Computed values

compound  symmetry  functional  remark  energy of mixing from BaCdPCl and BaCdPBr in the R3m structure [meV/atom]
monoclinic Cd2Ba2P2BrCl  Pm, #6  r2SCAN+D3(BJ)  doubtful: it includes the strain energy of another functional's geometry  1.247